Sn2GeSiO8 (Pmmm) was studied in DFT (PBE), where its electron effective mass equals 0.23 m_0.